Relaxed structures from a DFT study of these cases:
- a Ga vacancy with added 3 H near the interface of Al2O3 on GaN(0001)
- a Ga vacancy near the interface of Al2O3 on GaN(0001)

They can include metastable forms and reference structures, such as a clean host or a free molecule. Learned potentials proposed many of the starting structures, and made any amorphous part.

A periodic cell (Al52Ga74H7N75O79, charge +1, net moment 1 μB), relaxed in r2SCAN:
287
Lattice="11.4785 0 0 -0.4415 11.47 0 -0.3313 -0.3754 23.6772" pbc="T T T"
N 7.858 5.501 0.044
N 0.79 10.093 0.036
N 8.737 2.463 0.106
N 2.522 4.009 0.085
N 10.949 4.793 0.114
N 6.536 0.178 0.226
N 0.332 1.693 0.185
N 4.746 6.267 0.162
N 1.681 7.068 0.249
N 6.961 8.557 0.151
N 3.902 9.37 0.185
N 10.042 7.837 0.292
N 9.149 10.892 0.282
Ga 5.154 1.488 0.663
Ga 2.155 2.198 0.692
Ga 7.35 3.742 0.663
Ga 4.308 4.475 0.743
Ga 2.54 10.63 0.733
Ga 8.296 0.739 0.838
Ga 10.471 3.018 0.753
Ga 1.218 5.25 0.789
Ga 9.574 6.01 0.793
Ga 6.55 6.755 0.762
Ga 3.48 7.578 0.805
Ga 0.339 8.364 0.824
Ga 5.666 9.834 0.813
Ga 10.962 11.343 0.784
Ga 8.681 9.088 0.877
N 5.185 1.452 2.66
N 2.111 2.213 2.668
N 10.502 2.985 2.712
N 7.396 3.739 2.671
N 4.306 4.501 2.711
N 1.227 5.275 2.738
N 6.529 6.797 2.728
N 3.436 7.571 2.749
N 2.54 10.632 2.705
N 10.954 11.386 2.734
N 8.287 0.704 2.77
N 9.613 6.026 2.75
N 0.355 8.341 2.766
N 8.723 9.101 2.805
N 5.649 9.866 2.755
Ga 3.433 0.947 3.332
Ga 0.354 1.71 3.348
Ga 5.642 3.225 3.324
Ga 6.509 0.195 3.359
Ga 8.73 2.495 3.361
Ga 2.548 3.986 3.352
Ga 10.944 4.759 3.379
Ga 7.843 5.508 3.351
Ga 4.764 6.282 3.351
Ga 1.674 7.053 3.388
Ga 10.06 7.813 3.383
Ga 6.957 8.578 3.396
Ga 3.872 9.365 3.359
Ga 0.796 10.123 3.394
Ga 9.179 10.895 3.386
N 6.518 0.197 5.31
N 3.425 0.957 5.292
N 0.348 1.714 5.307
N 8.742 2.486 5.319
N 5.644 3.241 5.287
N 2.539 4 5.313
N 10.944 4.765 5.334
N 7.85 5.532 5.304
N 4.76 6.305 5.306
N 1.664 7.058 5.341
N 10.064 7.824 5.338
N 6.966 8.603 5.34
N 3.869 9.37 5.312
N 0.784 10.124 5.343
N 9.183 10.898 5.334
Ga 5.186 1.466 5.942
Ga 7.407 3.755 5.946
Ga 4.313 4.516 5.924
Ga 6.531 6.811 5.946
Ga 3.434 7.584 5.948
Ga 11.385 -0.057 5.978
Ga 8.287 0.7 5.957
Ga 2.102 2.22 5.97
Ga 10.508 2.983 5.978
Ga 1.224 5.275 5.987
Ga 9.61 6.039 5.961
Ga 0.344 8.339 5.982
Ga 8.742 9.112 5.966
Ga 5.633 9.887 5.954
Ga 2.552 10.651 5.958
N -0.079 -0.059 7.928
N 8.296 0.688 7.908
N 5.181 1.472 7.885
N 2.098 2.223 7.929
N 10.521 2.978 7.937
N 7.419 3.757 7.89
N 4.314 4.531 7.866
N 9.611 6.041 7.908
N 6.547 6.83 7.887
N 3.43 7.593 7.897
N 8.765 9.113 7.913
N 5.631 9.899 7.898
N 2.549 10.658 7.901
N 1.22 5.281 7.957
N 0.349 8.341 7.951
Ga 8.742 2.47 8.542
Ga 5.642 3.254 8.501
Ga 4.778 6.316 8.492
Ga 6.979 8.633 8.513
Ga 3.865 9.383 8.54
Ga 6.516 0.22 8.552
Ga 3.431 0.96 8.582
Ga 0.352 1.699 8.635
Ga 2.576 3.997 8.553
Ga 10.908 4.771 8.588
Ga 7.848 5.541 8.56
Ga 1.68 7.075 8.558
Ga 10.062 7.809 8.562
Ga 0.8 10.132 8.552
Ga 9.199 10.899 8.578
N 5.639 3.279 10.418
N 4.802 6.336 10.408
N 6.974 8.685 10.438
N 6.49 0.266 10.494
N 3.417 0.974 10.53
N 8.744 2.471 10.474
N 2.609 3.993 10.51
N 7.815 5.537 10.512
N 1.788 6.979 10.535
N 9.931 7.734 10.505
N 3.849 9.398 10.48
N 0.852 10.224 10.492
N 9.224 10.907 10.521
N 0.351 1.683 10.626
N 10.878 4.771 10.558
H 0.641 9.322 10.909
Ga 1.223 5.198 11.048
H 1.125 7.58 11.021
H 10.786 7.991 10.994
Ga 7.391 3.733 11.059
Ga 4.387 4.576 11.082
Ga 6.528 6.879 11.084
Ga 3.546 7.61 11.115
Ga 8.724 9.156 11.123
Ga 5.634 9.942 11.062
Ga 8.278 0.695 11.176
Ga 5.163 1.554 11.169
Ga 2.134 2.241 11.235
Ga 10.471 2.957 11.157
Ga 2.591 10.68 11.224
Ga -0.085 -0.124 11.318
Ga 9.515 5.992 11.32
H 8.311 0.617 12.706
O 6.628 7.396 12.837
O 4.817 1.965 12.928
O 7.322 3.381 12.876
O 4.78 4.792 12.913
O 1.095 5.045 12.863
O 3.906 7.5 12.901
O 9.096 8.969 12.915
O 5.361 9.979 12.875
O 1.831 2.484 13.07
O 10.38 3.017 13.078
O 9.021 6.099 13.143
O -0.203 10.751 13.064
O 2.593 10.881 13.091
O 0.193 7.844 13.369
Al 8.187 7.679 13.697
Al 5.608 3.324 13.753
Al 0.479 3.62 13.828
Al 5.33 8.36 13.824
Al 8.718 2.897 13.898
Al 4.021 6.057 13.945
Al 4.195 10.859 13.934
Al 0.821 6.391 13.995
Al 10.659 9.207 14.006
Al 1.152 11.217 14.315
Al 2.816 2.454 14.572
O 8.646 1.315 14.741
O -0.313 5.191 14.841
O 2.435 6.171 14.791
Al 9.311 5.71 14.939
O 6.969 8.616 14.867
O 5.513 0.466 15.002
O 4.117 3.635 14.999
O 4.259 9.4 14.971
O 0.383 0.855 15.127
O 5.101 6.851 15.059
O 9.535 7.57 15.131
O 3.009 0.797 15.239
O 6.642 2.962 15.229
O 8.966 3.988 15.213
O 9.473 10.22 15.198
O 0.758 9.75 15.271
Al 10.134 0.483 15.366
O 1.342 3.185 15.402
Al 7.014 1.155 15.584
O 7.504 5.903 15.697
Al 7.988 9.624 15.943
Al 6.507 7.31 16.145
Al 7.448 4.192 16.32
Al 4.483 0.839 16.495
Al 2.403 6.476 16.534
O 7.267 11.085 16.544
Al 0.601 1.96 16.64
Al -0.177 5.014 16.636
Al 4.343 3.971 16.737
Al 4.053 9.141 16.659
O 10.316 1.378 16.869
O 0.742 6.418 16.941
O 2.558 8.209 16.855
Al 0.984 9.16 16.893
O 9.723 5.797 16.989
Al 9.602 7.585 17.026
O 7.959 8.277 17.116
O 6.137 1.417 17.2
O 3.811 2.373 17.276
O 5.915 4.503 17.393
O 3.239 5.216 17.444
O 5.308 8.039 17.355
O 10.779 8.869 17.423
O 3.954 10.745 17.45
O -0.076 3.51 17.534
O 8.491 3.791 17.8
Al 9.569 2.44 18.035
Al 7.147 0.353 18.069
O 1.507 1.392 18.118
O 1.559 9.867 18.493
Al 9.053 5.338 18.707
O 8.482 1.175 18.771
Al 3.277 2.316 18.955
O 9.694 7.215 19.015
Al 5.061 7.671 19.069
Al 10.264 9.287 19.102
Al 1.518 -0.018 19.216
Al 5.881 4.631 19.21
O 5.896 10.779 19.237
Al 4.079 10.651 19.348
O -0.638 11.006 19.305
Al 0.293 3.448 19.406
O 2.114 3.671 19.355
Al 2.916 5.315 19.379
O 3.739 8.809 19.438
O 8.678 10.108 19.366
O 10.554 2.172 19.53
O 10.691 4.94 19.495
O 4.641 6.008 19.456
O 1.669 6.64 19.476
O 3.387 0.608 19.607
Al 9.85 0.481 19.681
O 4.788 3.268 19.679
O 7.524 5.205 19.715
Al 1.934 8.444 19.653
Al -0.198 6.661 19.816
O 6.49 8.082 19.943
Al 7.103 9.676 19.857
O 0.106 8.504 20.083
O 1.567 -0.272 21.145
O 0.528 3.601 21.329
O 3.031 5.13 21.312
O 3.974 10.627 21.327
O 9.312 0.622 21.419
O 6.716 2.074 21.356
Al 5.225 2.934 21.542
O 5.8 4.762 21.541
O 2.029 8.654 21.478
O 3.399 2.284 21.571
O 8.949 3.854 21.586
Al 7.595 5.129 21.64
O 10.789 6.325 21.568
O 7.227 9.755 21.634
Al 3.16 0.458 21.665
O 8.017 6.917 21.734
O 4.824 7.644 21.755
O 10.021 9.262 21.753
Al 0.463 9.593 21.754
Al 8.34 2.128 21.884
Al 2.227 3.637 21.867
Al 10.599 4.522 21.891
Al 6.625 8.066 21.88
Al 4.472 5.895 21.964
Al 3.659 9.007 21.998
Al 9.626 7.526 22.137
Al 8.752 10.472 22.136
H -0.018 1.298 22.84
H 6.237 -0.224 22.881
H 1.344 6.72 22.905
N 3.088 0.513 23.653
N 5.256 2.868 23.656

A periodic cell (Al52Ga74H7N75O79, charge +2), relaxed in r2SCAN:
287
Lattice="11.4785 0 0 -0.4415 11.47 0 -0.3313 -0.3754 23.6772" pbc="T T T"
N 7.85 5.497 0.039
N 0.787 10.086 0.03
N 8.732 2.458 0.106
N 2.519 4.01 0.067
N 10.942 4.787 0.116
N 6.955 8.553 0.148
N 6.532 0.175 0.222
N 0.329 1.689 0.181
N 4.739 6.265 0.159
N 1.675 7.064 0.247
N 3.896 9.365 0.181
N 10.034 7.833 0.299
N 9.146 10.888 0.285
Ga 5.151 1.485 0.659
Ga 2.151 2.2 0.682
Ga 7.347 3.738 0.664
Ga 4.301 4.471 0.738
Ga 2.536 10.629 0.729
Ga 8.292 0.735 0.839
Ga 10.467 3.011 0.754
Ga 1.214 5.245 0.783
Ga 9.566 6.004 0.794
Ga 6.544 6.751 0.76
Ga 3.473 7.574 0.805
Ga 0.334 8.358 0.823
Ga 5.661 9.831 0.809
Ga 10.96 11.339 0.783
Ga 8.674 9.085 0.881
N 5.183 1.447 2.656
N 2.109 2.209 2.659
N 10.5 2.977 2.711
N 7.393 3.733 2.671
N 4.304 4.495 2.705
N 1.225 5.268 2.732
N 9.609 6.018 2.749
N 6.527 6.79 2.725
N 3.435 7.566 2.746
N 2.538 10.628 2.699
N 10.954 11.38 2.732
N 8.285 0.698 2.77
N 0.352 8.334 2.763
N 8.721 9.094 2.807
N 5.648 9.86 2.75
Ga 3.43 0.944 3.324
Ga 0.354 1.704 3.344
Ga 5.638 3.22 3.321
Ga 2.546 3.98 3.346
Ga 7.839 5.502 3.349
Ga 4.761 6.276 3.347
Ga 6.507 0.19 3.354
Ga 8.728 2.489 3.359
Ga 10.941 4.751 3.373
Ga 1.673 7.045 3.379
Ga 10.059 7.804 3.38
Ga 6.954 8.571 3.392
Ga 3.87 9.361 3.352
Ga 0.796 10.115 3.388
Ga 9.179 10.889 3.381
N 6.52 0.19 5.306
N 3.424 0.953 5.287
N 0.35 1.706 5.306
N 8.743 2.478 5.319
N 5.641 3.236 5.286
N 2.539 3.993 5.309
N 10.944 4.754 5.329
N 7.848 5.523 5.305
N 4.76 6.296 5.305
N 1.666 7.048 5.33
N 10.065 7.811 5.337
N 6.968 8.593 5.337
N 3.872 9.364 5.304
N 0.787 10.113 5.338
N 9.186 10.888 5.331
Ga 8.29 0.69 5.949
Ga 5.186 1.458 5.932
Ga 7.405 3.745 5.94
Ga 4.308 4.511 5.923
Ga 6.53 6.804 5.943
Ga 3.432 7.58 5.938
Ga 5.637 9.879 5.945
Ga 2.555 10.645 5.946
Ga 11.388 -0.068 5.969
Ga 2.103 2.217 5.968
Ga 10.51 2.974 5.975
Ga 1.221 5.269 5.981
Ga 9.61 6.024 5.956
Ga 0.349 8.326 5.975
Ga 8.746 9.102 5.957
N -0.069 -0.079 7.921
N 8.308 0.671 7.902
N 5.187 1.459 7.877
N 2.102 2.22 7.932
N 10.527 2.962 7.939
N 7.419 3.743 7.888
N 4.309 4.522 7.871
N 1.217 5.267 7.944
N 9.614 6.016 7.908
N 6.552 6.82 7.889
N 3.44 7.588 7.883
N 0.36 8.322 7.939
N 8.778 9.097 7.908
N 5.647 9.888 7.892
N 2.559 10.649 7.89
Ga 6.526 0.209 8.539
Ga 8.744 2.456 8.53
Ga 5.64 3.242 8.488
Ga 4.775 6.311 8.485
Ga 10.073 7.784 8.547
Ga 6.993 8.622 8.51
Ga 3.88 9.375 8.526
Ga 0.814 10.112 8.54
Ga 3.437 0.952 8.567
Ga 0.358 1.678 8.627
Ga 2.565 4.001 8.567
Ga 10.922 4.754 8.596
Ga 7.849 5.524 8.554
Ga 1.694 7.054 8.596
Ga 9.21 10.882 8.569
N 5.633 3.264 10.407
N 4.808 6.332 10.406
N 7.011 8.678 10.441
N 6.507 0.259 10.481
N 3.418 0.971 10.517
N 8.743 2.455 10.462
N 2.591 4.006 10.533
N 7.808 5.522 10.513
N 1.803 6.977 10.51
N 9.972 7.703 10.495
N 3.878 9.402 10.466
N 0.873 10.169 10.484
N 9.244 10.885 10.518
N 0.355 1.64 10.621
N 10.891 4.747 10.575
H 0.745 9.213 10.82
H 10.896 7.904 10.88
Ga 7.386 3.714 11.05
Ga 10.474 2.925 11.14
Ga 4.381 4.569 11.062
Ga 1.212 5.287 11.117
Ga 6.533 6.886 11.08
Ga 3.492 7.619 11.089
Ga 8.778 9.131 11.116
Ga 5.656 9.937 11.056
Ga 8.292 0.679 11.168
Ga 5.168 1.535 11.152
Ga 2.122 2.237 11.219
Ga 2.603 10.673 11.201
Ga 9.52 5.968 11.3
Ga -0.504 11.289 11.314
H 8.343 0.588 12.698
O 6.649 7.415 12.831
O 4.818 1.895 12.923
O 7.306 3.331 12.861
O 4.837 4.76 12.89
O 1.075 5.048 12.935
O 3.955 7.533 12.868
O 9.166 8.948 12.925
O 5.38 10.019 12.872
O 1.811 2.436 13.056
O 10.356 2.948 13.06
O 9.04 6.114 13.136
O -0.192 10.691 13.082
O 2.578 10.837 13.083
H 1.191 8.315 13.399
O 0.377 7.82 13.577
Al 5.599 3.269 13.742
Al 8.202 7.685 13.687
Al 0.447 3.557 13.795
Al 5.356 8.408 13.812
Al 8.699 2.864 13.88
Al 4.147 6.074 13.87
Al 4.193 10.896 13.92
Al 10.587 9.261 14.127
Al 0.88 6.23 14.303
Al 1.146 11.237 14.317
Al 2.803 2.442 14.555
O 8.614 1.299 14.747
O 2.618 6.109 14.735
O -0.409 5.028 14.802
Al 9.297 5.677 14.918
O 7.005 8.644 14.857
O 5.497 0.47 15.03
O 4.123 3.576 14.984
O 5.162 6.879 15.036
O 4.265 9.418 14.96
O 0.364 0.858 15.132
O 9.616 7.586 15.104
O 2.993 0.782 15.222
O 6.613 2.954 15.233
O 8.895 3.973 15.189
O 0.742 9.76 15.276
O 9.457 10.257 15.253
Al 10.115 0.531 15.386
O 1.34 3.18 15.378
Al 6.991 1.165 15.608
O 7.549 5.932 15.722
Al 7.963 9.659 15.971
Al 6.533 7.333 16.141
Al 7.422 4.194 16.308
O 0.795 6.451 16.361
Al 4.463 0.846 16.508
Al 2.531 6.495 16.454
Al -0.149 4.995 16.587
O 7.236 11.101 16.575
Al 0.61 1.987 16.652
Al 4.327 3.948 16.718
Al 4.077 9.166 16.654
O 2.583 8.214 16.842
O 10.301 1.474 16.852
Al 1.009 9.168 16.894
O 9.802 5.811 16.996
Al 9.616 7.587 17.005
O 7.982 8.284 17.098
O 6.115 1.44 17.223
O 3.78 2.369 17.287
O 5.324 8.051 17.344
O 5.894 4.511 17.371
O 3.206 5.2 17.422
O 10.822 8.823 17.432
O 3.949 10.752 17.455
O 0.031 3.567 17.551
O 8.491 3.822 17.784
Al 7.11 0.367 18.097
O 1.486 1.376 18.112
Al 9.51 2.443 18.063
O 1.562 9.865 18.489
Al 9.051 5.352 18.71
O 8.463 1.172 18.784
Al 3.301 2.324 18.988
O 9.677 7.222 19.017
Al 5.061 7.673 19.063
Al 10.256 9.277 19.103
Al 1.512 -0.019 19.215
Al 5.872 4.638 19.199
O 1.606 6.635 19.338
O 8.669 10.106 19.345
O 5.879 10.775 19.253
O -0.647 10.999 19.285
Al 0.293 3.456 19.411
O 2.125 3.667 19.38
Al 2.898 5.321 19.36
O 4.622 6.009 19.418
O 3.727 8.796 19.419
Al 4.063 10.642 19.361
O 10.543 2.182 19.512
O 10.678 4.948 19.5
O 3.38 0.606 19.607
Al 1.922 8.437 19.639
Al 9.848 0.476 19.682
O 4.802 3.264 19.673
O 7.514 5.208 19.706
Al -0.234 6.667 19.845
O 6.49 8.082 19.934
Al 7.099 9.677 19.862
O 0.099 8.501 20.087
O 1.561 -0.287 21.136
O 6.716 2.07 21.349
O 0.516 3.605 21.323
O 3.001 5.171 21.29
O 3.954 10.613 21.32
O 9.313 0.619 21.415
Al 5.229 2.933 21.549
O 5.783 4.768 21.53
O 2.024 8.62 21.462
O 3.396 2.291 21.552
O 8.94 3.853 21.58
Al 7.583 5.128 21.641
O 10.779 6.326 21.582
O 7.227 9.753 21.633
Al 3.151 0.457 21.665
O 8.009 6.914 21.73
O 4.82 7.641 21.741
O 10.011 9.258 21.748
Al 2.222 3.65 21.845
Al 0.46 9.58 21.755
Al 8.336 2.125 21.889
Al 10.587 4.517 21.901
Al 6.62 8.063 21.88
Al 4.457 5.898 21.967
Al 3.648 8.994 21.999
Al 8.749 10.47 22.142
Al 9.611 7.527 22.15
H -0.026 1.294 22.836
H 6.237 -0.226 22.878
H 1.341 6.718 22.903
N 3.084 0.513 23.645
N 5.253 2.866 23.649

A periodic cell (Al52Ga74H7N75O79, charge +2), relaxed in r2SCAN:
287
Lattice="11.4785 0 0 -0.4415 11.47 0 -0.3313 -0.3754 23.6772" pbc="T T T"
N 7.85 5.495 0.041
N 0.789 10.083 0.032
N 8.733 2.456 0.107
N 2.521 4.008 0.064
N 10.943 4.786 0.108
N 6.532 0.171 0.224
N 0.33 1.687 0.179
N 4.74 6.262 0.165
N 1.677 7.063 0.249
N 6.954 8.551 0.15
N 3.895 9.361 0.184
N 10.033 7.833 0.302
N 9.146 10.888 0.284
Ga 5.15 1.481 0.66
Ga 2.152 2.198 0.68
Ga 10.47 3.011 0.749
Ga 7.346 3.735 0.664
Ga 4.302 4.467 0.739
Ga 2.536 10.626 0.732
Ga 8.292 0.733 0.84
Ga 1.214 5.242 0.78
Ga 9.569 6.001 0.791
Ga 6.545 6.748 0.763
Ga 3.472 7.571 0.81
Ga 0.334 8.356 0.824
Ga 5.66 9.827 0.811
Ga 10.961 11.337 0.781
Ga 8.674 9.085 0.881
N 5.185 1.444 2.657
N 2.113 2.206 2.658
N 10.503 2.975 2.707
N 7.395 3.731 2.67
N 4.307 4.492 2.706
N 1.228 5.266 2.731
N 9.612 6.016 2.747
N 6.529 6.789 2.728
N 2.54 10.624 2.704
N 10.956 11.378 2.729
N 8.286 0.696 2.77
N 3.437 7.563 2.753
N 0.355 8.332 2.764
N 8.722 9.094 2.805
N 5.648 9.858 2.754
Ga 3.432 0.94 3.327
Ga 0.356 1.702 3.342
Ga 5.642 3.216 3.322
Ga 2.549 3.977 3.346
Ga 7.844 5.499 3.349
Ga 6.51 0.187 3.357
Ga 8.732 2.487 3.357
Ga 10.945 4.748 3.371
Ga 4.765 6.272 3.35
Ga 1.673 7.043 3.385
Ga 10.06 7.802 3.377
Ga 6.958 8.569 3.395
Ga 3.872 9.357 3.359
Ga 0.796 10.114 3.391
Ga 9.182 10.888 3.382
N 6.521 0.187 5.308
N 3.426 0.946 5.289
N 0.353 1.705 5.302
N 8.745 2.476 5.314
N 5.645 3.231 5.285
N 2.544 3.989 5.308
N 10.948 4.753 5.325
N 7.852 5.522 5.303
N 4.764 6.294 5.307
N 1.667 7.046 5.339
N 10.066 7.811 5.331
N 6.97 8.593 5.339
N 3.873 9.36 5.313
N 0.787 10.111 5.34
N 9.187 10.889 5.329
Ga 5.187 1.454 5.936
Ga 7.409 3.743 5.94
Ga 4.313 4.506 5.923
Ga 6.535 6.802 5.945
Ga 3.436 7.574 5.944
Ga 11.389 -0.066 5.97
Ga 8.291 0.689 5.951
Ga 2.105 2.212 5.967
Ga 10.511 2.973 5.971
Ga 1.225 5.261 5.978
Ga 9.617 6.025 5.955
Ga 0.342 8.327 5.979
Ga 8.751 9.102 5.961
Ga 5.639 9.876 5.952
Ga 2.552 10.64 5.953
N -0.071 -0.072 7.92
N 8.304 0.673 7.901
N 5.184 1.456 7.88
N 2.106 2.215 7.93
N 10.527 2.962 7.931
N 7.421 3.744 7.885
N 4.317 4.52 7.869
N 1.225 5.262 7.946
N 9.619 6.016 7.899
N 6.556 6.824 7.888
N 3.436 7.581 7.894
N 0.355 8.321 7.945
N 8.777 9.106 7.907
N 5.643 9.886 7.899
N 2.553 10.642 7.898
Ga 6.526 0.209 8.544
Ga 8.747 2.457 8.531
Ga 5.647 3.238 8.492
Ga 4.788 6.306 8.489
Ga 1.687 7.049 8.547
Ga 7.001 8.623 8.518
Ga 3.875 9.371 8.533
Ga 0.8 10.114 8.547
Ga 3.434 0.944 8.575
Ga 0.358 1.685 8.623
Ga 2.577 3.99 8.561
Ga 10.919 4.752 8.585
Ga 7.856 5.527 8.551
Ga 10.066 7.781 8.594
Ga 9.21 10.888 8.574
N 5.64 3.259 10.409
N 4.811 6.335 10.408
N 7.013 8.689 10.445
N 6.501 0.262 10.483
N 3.414 0.953 10.523
N 8.744 2.456 10.463
N 2.609 4 10.527
N 7.803 5.517 10.508
N 1.78 6.975 10.527
N 9.937 7.71 10.491
N 3.869 9.397 10.473
N 0.844 10.196 10.491
N 9.239 10.904 10.522
N 0.358 1.673 10.614
N 10.895 4.749 10.56
H 1.045 7.589 10.877
H 0.55 9.291 10.854
Ga 10.469 2.939 11.141
Ga 7.393 3.709 11.053
Ga 4.4 4.566 11.065
Ga 1.225 5.208 11.103
Ga 6.545 6.89 11.084
Ga 3.54 7.615 11.1
Ga 8.832 9.129 11.116
Ga 5.656 9.946 11.063
Ga 8.289 0.681 11.173
Ga 5.162 1.532 11.157
Ga 2.136 2.233 11.216
Ga 2.583 10.658 11.221
Ga -0.072 -0.124 11.31
Ga 9.531 6.007 11.261
H 8.321 0.602 12.704
O 6.673 7.425 12.837
H -0.374 7.468 12.783
O 4.811 1.91 12.925
O 7.312 3.336 12.866
O 4.846 4.765 12.893
O 1.058 5.086 12.925
O 3.985 7.533 12.87
O 9.186 8.982 12.947
O 5.383 10.023 12.875
O 1.816 2.465 13.049
O 10.364 2.961 13.064
O 9.075 6.14 13.124
O -0.195 10.767 13.083
O 2.589 10.861 13.089
O 0.203 7.778 13.498
Al 5.605 3.276 13.746
Al 8.224 7.708 13.697
Al 0.452 3.587 13.801
Al 5.37 8.412 13.819
Al 8.707 2.873 13.885
Al 4.156 6.079 13.874
Al 4.199 10.898 13.926
Al 10.625 9.336 14.114
Al 0.88 6.278 14.298
Al 1.167 11.23 14.321
Al 2.812 2.443 14.544
O 2.616 6.123 14.722
O 8.63 1.308 14.754
O -0.397 5.04 14.812
Al 9.293 5.686 14.917
O 7.004 8.654 14.866
O 5.509 0.478 15.027
O 4.125 3.584 14.985
O 5.165 6.882 15.044
O 4.276 9.425 14.965
O 9.547 7.565 15.139
O 0.397 0.833 15.186
O 3.009 0.783 15.223
O 6.618 2.956 15.236
O 8.892 3.987 15.189
O 0.73 9.715 15.24
O 9.471 10.272 15.268
Al 10.133 0.547 15.402
O 1.35 3.179 15.37
Al 7.003 1.17 15.608
O 7.541 5.929 15.757
Al 7.973 9.664 15.974
Al 6.533 7.341 16.151
Al 7.417 4.198 16.316
O 0.793 6.511 16.327
Al 2.539 6.511 16.439
Al 4.473 0.854 16.507
Al -0.131 5.031 16.592
O 7.245 11.109 16.575
Al 0.627 2.014 16.664
Al 4.317 3.953 16.72
Al 4.082 9.176 16.658
O 10.309 1.529 16.847
O 2.592 8.224 16.841
Al 0.995 9.139 16.876
O 9.817 5.813 17.028
Al 9.589 7.585 17.017
O 7.965 8.305 17.125
O 6.121 1.444 17.225
O 3.78 2.372 17.288
O 5.884 4.504 17.379
O 3.19 5.209 17.415
O 5.319 8.053 17.351
O 10.808 8.817 17.43
O 3.957 10.761 17.459
O 0.088 3.612 17.559
O 8.485 3.827 17.791
Al 7.107 0.362 18.096
O 1.494 1.402 18.14
Al 9.487 2.443 18.073
O 1.55 9.863 18.469
Al 9.049 5.352 18.723
O 8.461 1.164 18.787
Al 3.291 2.32 18.987
O 9.668 7.226 19.038
Al 5.056 7.672 19.066
Al 10.257 9.282 19.1
Al 1.515 -0.021 19.21
Al 5.866 4.633 19.202
O 1.595 6.639 19.332
O 5.883 10.77 19.255
O -0.646 11.007 19.271
Al 0.298 3.459 19.41
O 2.134 3.673 19.399
Al 2.892 5.329 19.361
O 4.615 6.007 19.417
O 3.723 8.8 19.421
O 8.674 10.11 19.359
Al 4.069 10.643 19.364
O 10.537 2.192 19.504
O 10.667 4.944 19.534
O 3.382 0.601 19.611
Al 1.917 8.444 19.632
Al 9.851 0.479 19.685
O 4.802 3.256 19.678
O 7.508 5.206 19.712
Al -0.24 6.673 19.854
O 6.486 8.077 19.939
Al 7.103 9.67 19.86
O 0.098 8.509 20.086
O 1.561 -0.292 21.133
O 0.516 3.595 21.326
O 2.995 5.18 21.296
O 3.957 10.61 21.325
O 9.318 0.622 21.418
O 6.716 2.065 21.353
Al 5.228 2.928 21.547
O 5.779 4.765 21.536
O 2.024 8.617 21.46
O 3.396 2.286 21.557
O 8.935 3.852 21.583
Al 7.579 5.125 21.643
O 10.787 6.335 21.593
O 7.228 9.749 21.634
Al 3.151 0.454 21.664
O 8.009 6.911 21.735
O 4.818 7.638 21.744
Al 2.223 3.649 21.838
O 10.013 9.258 21.754
Al 0.46 9.577 21.756
Al 8.336 2.125 21.891
Al 10.587 4.519 21.885
Al 6.618 8.061 21.881
Al 4.454 5.897 21.973
Al 3.646 8.991 22
Al 8.749 10.47 22.139
Al 9.61 7.529 22.153
H -0.023 1.293 22.834
H 6.237 -0.232 22.879
H 1.344 6.718 22.906
N 3.084 0.508 23.646
N 5.253 2.862 23.652
